Simulation summary

formula, symmetry, case, functional, remark, result
Zn2In3Sn2N7, P3, O on N's site, a hydrogen-like model (on r2SCAN+rVV10's band mass), a hydrogen-like estimate, depth of the impurity donor level below the bottom of the conduction band 0.01 eV; depth ΔE of the deepest defect level from the closer of E_c and E_v 0.01 eV
AgHF₂, "I4/mcm, #140", silver-site cadmium (Cd_Ag), a hydrogen-like model (on r2SCAN's band mass), a hydrogen-like estimate, depth of the impurity donor level below the bottom of the conduction band 0.06 eV; depth ΔE of the deepest defect level from the closer of E_c and E_v 0.06 eV
claudetite (As₂O₃), "P2₁/c, #14", oxygen-site fluorine (F_O), "r2SCAN+rVV10, against HSE06's band edges", -, depth of the impurity donor level below the bottom of the conduction band 2.27 eV; E_A − E_V 2.91 eV; depth ΔE of the deepest defect level from the closer of E_c and E_v 2.27 eV
Li₂PbO₂, "C2/c, #15", oxygen-site fluorine (F_O), "r2SCAN, against HSE06's band edges", -, depth of the impurity donor level below the bottom of the conduction band 0.84 eV; depth ΔE of the deepest defect level from the closer of E_c and E_v 0.84 eV
Ba3SrC6, P1, N on C's site, a hydrogen-like model (on r2SCAN+rVV10's band mass), a hydrogen-like estimate, depth of the impurity donor level below the bottom of the conduction band 0.04 eV; depth ΔE of the deepest defect level from the closer of E_c and E_v 0.04 eV
Ag3TiTaS6, P3, Cl on S's site, "r2SCAN+rVV10, against HSE06's band edges", -, depth of the impurity donor level below the bottom of the conduction band 0.24 eV; depth ΔE of the deepest defect level from the closer of E_c and E_v 0.24 eV
Ag₂TiS₃, "P31m, #157", sulfur-site chlorine (Cl_S), "r2SCAN+rVV10, against HSE06's band edges", -, depth of the impurity donor level below the bottom of the conduction band 0.16 eV; depth ΔE of the deepest defect level from the closer of E_c and E_v 0.16 eV
Cd₄Se₃S, "Pmn2₁, #31", selenium-site bromine (Br_Se), a hydrogen-like model (on r2SCAN's band mass), a hydrogen-like estimate, depth of the impurity donor level below the bottom of the conduction band 0.02 eV; depth ΔE of the deepest defect level from the closer of E_c and E_v 0.02 eV
BaSrZrO₄, "P4̄2₁m, #113", strontium-site lanthanum (La_Sr), a hydrogen-like model (on r2SCAN's band mass), a hydrogen-like estimate, depth of the impurity donor level below the bottom of the conduction band 0.01 eV; depth ΔE of the deepest defect level from the closer of E_c and E_v 0.01 eV
Ge₄Se₃S, "Pmn2₁, #31", selenium-site bromine (Br_Se), "r2SCAN, against HSE06's band edges", -, depth of the impurity donor level below the bottom of the conduction band 0.05 eV; depth ΔE of the deepest defect level from the closer of E_c and E_v 0.05 eV; E_A − E_V 1.12 eV
ZnInSnN3, Cc, O on N's site, a hydrogen-like model (on r2SCAN+rVV10's band mass), a hydrogen-like estimate, depth of the impurity donor level below the bottom of the conduction band 0.01 eV; depth ΔE of the deepest defect level from the closer of E_c and E_v 0.01 eV